Calculated properties

Crystal; Symmetry; System; Theory; Result
RbTl2ClBr2; Cm; -; HSE06; formation energy per atom -1.33 eV/atom
tetragonal PtPd2In; #123; neutral antisite Pd on the In sublattice (Pd_{In}), 32 atoms/cell; r²SCAN; average DOS within approximately ±0.4 eV of the Fermi level 0.822 states/eV per atom